DFT results

We ran DFT-HSE06 on Al_Sn in Ag2ZnSnS2Te2 (space group Fmm2) (1 in every 4 substituted) and found that its calculated energy gap between occupied and unoccupied states is 0.000 eV.
When MgCd3S2Se2 (space group R3m) is calculated with DFT-HSE06, the calculated bandgap is 1.8 eV.
When the (10-10) surface of Hf6AlAs2 (space group P-62m) (12.5 Å film) is calculated with TM (remark: doubtful: it includes the strain energy of another functional's geometry), the surface energy is 2.1 J m⁻².
When Ca3N2 (space group C2/m) is calculated with DFT-PBEsol, the calculated direct gap Eg,dir is 1.547 eV. As measured, Ca3N2 (α, anti-bixbyite, Ia-3) has a band gap of 1.55 eV.
We ran DFT-r2SCAN on NbVIr6 (space group P-6m2) and found that its S-wave velocity of the polycrystalline material is 3.254 km s⁻¹ and its Debye characteristic temperature from elastic data is 443.1 K.
We ran DFT-r2SCAN on ordered La2Te2.75S0.25 (space group C2) and found that its E_form is -1.9 eV per atom.
When CaIrP (space group I41md) is calculated with DFT-PBEsol (remark: without LO-TO splitting), the maximum zone-center phonon frequency (no LO-TO splitting) is 394 1/cm.
We ran DFT-HSE06 on a (10-10) film of Ti2ZnN (about 13 Å thick, with Hf for the outermost Ti) and found that its electron work function is 3.7 eV.